* gas-phase abstraction Ru(cymene)(tmm) + H → Ru(cyclo[C(CH(CH3)2)CHCHC(CH2)CHCH])(tmm) + H2, cymene: p-cymene, tmm: trimethylenemethane: transition-state theory with Eckart tunneling on r2SCAN-D4//ωB97X-D3(BJ) (remark: not checked against measurements) log10(k_∞/cm³ molecule⁻¹ s⁻¹) at 100 °C -10.4, log10(k_∞/cm³ molecule⁻¹ s⁻¹) at 200 °C -10.5, log10(k_∞/cm³ molecule⁻¹ s⁻¹) at 300 °C -10.5, log10(k_∞/cm³ molecule⁻¹ s⁻¹) at 400 °C -10.5
* protolytic cleavage of a ligand from WCl₆ by CH₃CH(CH₃)OH yielding W(CH₃CH(CH₃)O)Cl₅ and HCl in the gas phase: transition-state theory with Eckart tunneling on r2SCAN-D4//ωB97X-D3(BJ) (ωB97X-V for some structures) (remark: the same calculation in ωB97M-V missed its lab check on rates) log10(k_∞/cm³ molecule⁻¹ s⁻¹) at 100 °C -22.8, log10(k_∞/cm³ molecule⁻¹ s⁻¹) at 200 °C -21.1, log10(k_∞/cm³ molecule⁻¹ s⁻¹) at 300 °C -20.0, log10(k_∞/cm³ molecule⁻¹ s⁻¹) at 400 °C -19.2
* the gas-phase protolysis Rh(CH2CHCH2)3 + (CH3)3CNH2 → Rh((CH3)3CNH)(CH2CHCH2)2 + CH3CHCH2: transition-state theory with Eckart tunneling on r2SCAN-D4//ωB97X-D3(BJ) (remark: the same calculation in ωB97M-V missed its lab check on rates) log10(k_∞/cm³ molecule⁻¹ s⁻¹) at 100 °C -25.7, log10(k_∞/cm³ molecule⁻¹ s⁻¹) at 200 °C -23.7, log10(k_∞/cm³ molecule⁻¹ s⁻¹) at 300 °C -22.4, log10(k_∞/cm³ molecule⁻¹ s⁻¹) at 400 °C -21.5
* gas-phase reaction Si(CH3)3(N(CH3)2) + cyclo[NHSiH2NHSiH2] → Si(CH3)3(cyclo[NSiH2NHSiH2]) + HN(CH3)2, second reactant: a molecular model of a silazane ring of two Si; surface modeled: silicon nitride: transition-state theory with Eckart tunneling on r2SCAN-D4//ωB97X-D3(BJ) (remark: not checked against measurements; a structure keeps a stray imaginary mode) log10(k_∞/cm³ molecule⁻¹ s⁻¹) at 100 °C -30.6, log10(k_∞/cm³ molecule⁻¹ s⁻¹) at 200 °C -27.6, log10(k_∞/cm³ molecule⁻¹ s⁻¹) at 300 °C -25.5, log10(k_∞/cm³ molecule⁻¹ s⁻¹) at 400 °C -24.1
* the gas-phase ligand exchange MoBr4 + SiH2Cl2 → MoBr3Cl + SiH2BrCl: transition-state theory with Eckart tunneling on PBE0-D3(BJ)//ωB97X-D3(BJ) (remark: not checked against measurements) log10(k_∞/cm³ molecule⁻¹ s⁻¹) at 100 °C -24.8, log10(k_∞/cm³ molecule⁻¹ s⁻¹) at 200 °C -22.6, log10(k_∞/cm³ molecule⁻¹ s⁻¹) at 300 °C -21.1, log10(k_∞/cm³ molecule⁻¹ s⁻¹) at 400 °C -20.1
* the gas-phase ligand exchange Si(CH3)3(N(CH3)2) + Si2H6 → SiH(CH3)2(N(CH3)2) + CH3SiH2SiH3: transition-state theory with Eckart tunneling on PW6B95-D3(BJ)//ωB97X-D3(BJ) (remark: not checked against measurements) log10(k_∞/cm³ molecule⁻¹ s⁻¹) at 100 °C -52.7, log10(k_∞/cm³ molecule⁻¹ s⁻¹) at 200 °C -44.9, log10(k_∞/cm³ molecule⁻¹ s⁻¹) at 300 °C -39.8, log10(k_∞/cm³ molecule⁻¹ s⁻¹) at 400 °C -36.2
* the gas-phase protolysis SiHCl3 + (CH3)2NNH2 → SiHCl2NHN(CH3)2 + HCl: transition-state theory with Eckart tunneling on PBE0-D3(BJ)//ωB97X-D3(BJ) (remark: the same calculation in ωB97M-V missed its lab check on rates) log10(k_∞/cm³ molecule⁻¹ s⁻¹) at 100 °C -21.3, log10(k_∞/cm³ molecule⁻¹ s⁻¹) at 200 °C -20.1, log10(k_∞/cm³ molecule⁻¹ s⁻¹) at 300 °C -19.3, log10(k_∞/cm³ molecule⁻¹ s⁻¹) at 400 °C -18.7
* exchange reaction BBr₃(g) + BH₃(g) → BHBr₂(g) + BH₂Br(g): transition-state theory with Eckart tunneling on PBE0-D3(BJ)//ωB97X-D3(BJ) (remark: not checked against measurements; overstated, as the saddle lies below the reactants) log10(k_∞/cm³ molecule⁻¹ s⁻¹) at 100 °C -10.4, log10(k_∞/cm³ molecule⁻¹ s⁻¹) at 200 °C -10.9, log10(k_∞/cm³ molecule⁻¹ s⁻¹) at 300 °C -11.1, log10(k_∞/cm³ molecule⁻¹ s⁻¹) at 400 °C -11.3
* the gas-phase oxidative addition Mo(CH2CHCH2)Cp(CO) + CH3CH2I → Mo(CH2CHCH2)(C2H5)CpI(CO): transition-state theory with Eckart tunneling on r2SCAN-D4//ωB97X-D3(BJ) (remark: the same calculation in ωB97M-V missed its lab check on rates; may be far slower at low pressure; backside and radical paths weren't searched) log10(k_∞/cm³ molecule⁻¹ s⁻¹) at 100 °C -22.0, log10(k_∞/cm³ molecule⁻¹ s⁻¹) at 200 °C -20.7, log10(k_∞/cm³ molecule⁻¹ s⁻¹) at 300 °C -19.8, log10(k_∞/cm³ molecule⁻¹ s⁻¹) at 400 °C -19.2
* the gas-phase reaction RuO4 + Si(NH2)(OSiH3)3 → RuO3(NHSi(OSiH3)3)(OH), second reactant: a molecular model of an amino group on oxide; surface modeled: silicon oxynitride: transition-state theory with Eckart tunneling on PW6B95-D3(BJ)//ωB97X-D3(BJ) (remark: not checked against measurements; spin-contaminated; part of the path wasn't followed, so the barrier may be higher) log10(k_∞/cm³ molecule⁻¹ s⁻¹) at 100 °C -32.3, log10(k_∞/cm³ molecule⁻¹ s⁻¹) at 200 °C -28.9, log10(k_∞/cm³ molecule⁻¹ s⁻¹) at 300 °C -26.5, log10(k_∞/cm³ molecule⁻¹ s⁻¹) at 400 °C -24.8
* the gas-phase reaction Si(CH3)2(N(CH3)2)2 + Si(OH)2(OSiH3)2 → Si(CH3)2(N(CH3)2)(OSi(OH)(OSiH3)2) + HN(CH3)2, second reactant: a molecular model of a geminal silanol; surface modeled: silica: transition-state theory with Eckart tunneling on PW6B95-D3(BJ)//ωB97X-D3(BJ) (remark: not checked against measurements; part of the path wasn't followed, so the barrier may be higher) log10(k_∞/cm³ molecule⁻¹ s⁻¹) at 100 °C -21.3, log10(k_∞/cm³ molecule⁻¹ s⁻¹) at 200 °C -20.6, log10(k_∞/cm³ molecule⁻¹ s⁻¹) at 300 °C -20.1, log10(k_∞/cm³ molecule⁻¹ s⁻¹) at 400 °C -19.8
* abstraction reaction SiF₄ + CH₃ → SiF₃ + CH₃F in the gas phase: transition-state theory with Eckart tunneling on CCSD(T)//ωB97X-D3(BJ) (remark: this method's rates of abstraction were about tenfold off measurements) log10(k_∞/cm³ molecule⁻¹ s⁻¹) at 100 °C -54.3, log10(k_∞/cm³ molecule⁻¹ s⁻¹) at 200 °C -45.4, log10(k_∞/cm³ molecule⁻¹ s⁻¹) at 300 °C -39.5, log10(k_∞/cm³ molecule⁻¹ s⁻¹) at 400 °C -35.4
* the gas-phase abstraction CuCl + CH3 → Cu + CH3Cl: transition-state theory with Eckart tunneling on r2SCAN-D4//ωB97X-D3(BJ) (remark: not checked against measurements; the pair may be trapped as a complex) log10(k_∞/cm³ molecule⁻¹ s⁻¹) at 100 °C -15.5, log10(k_∞/cm³ molecule⁻¹ s⁻¹) at 200 °C -14.8, log10(k_∞/cm³ molecule⁻¹ s⁻¹) at 300 °C -14.4, log10(k_∞/cm³ molecule⁻¹ s⁻¹) at 400 °C -14.1
* the gas-phase silylation TaBr5 + SiHCl3 → Ta(SiCl3)Br4 + HBr: transition-state theory with Eckart tunneling on PW6B95-D3(BJ)//ωB97X-D3(BJ) (remark: not checked against measurements) log10(k_∞/cm³ molecule⁻¹ s⁻¹) at 100 °C -32.9, log10(k_∞/cm³ molecule⁻¹ s⁻¹) at 200 °C -29.3, log10(k_∞/cm³ molecule⁻¹ s⁻¹) at 300 °C -26.9, log10(k_∞/cm³ molecule⁻¹ s⁻¹) at 400 °C -25.2
* vapor-phase oxidative addition (OA) step Co(CO)₂(NO) + H₂O → CoH(OH)(CO)₂(NO): transition-state theory with Eckart tunneling on ωB97M-V//ωB97X-D3(BJ) (remark: this method missed its lab check on rates; spin-contaminated; may be far slower at low pressure) log10(k_∞/cm³ molecule⁻¹ s⁻¹) at 100 °C -33.5, log10(k_∞/cm³ molecule⁻¹ s⁻¹) at 200 °C -29.2, log10(k_∞/cm³ molecule⁻¹ s⁻¹) at 300 °C -26.4, log10(k_∞/cm³ molecule⁻¹ s⁻¹) at 400 °C -24.3
* gas-phase reaction Hf(CH3)2Cp2 + Si(O)(OSiH3)2 → Hf(OSi(OSiH3)2(cyclo[CHCHCHCHCH]))(CH3)2Cp, second reactant: a molecular model of a silanone, which is an Si=O; surface modeled: silica: transition-state theory with Eckart tunneling on r2SCAN-D4//ωB97X-D3(BJ) (remark: not checked against measurements; overstated, as the saddle lies below the reactants) log10(k_∞/cm³ molecule⁻¹ s⁻¹) at 100 °C -15.6, log10(k_∞/cm³ molecule⁻¹ s⁻¹) at 200 °C -15.9, log10(k_∞/cm³ molecule⁻¹ s⁻¹) at 300 °C -16.0, log10(k_∞/cm³ molecule⁻¹ s⁻¹) at 400 °C -16.0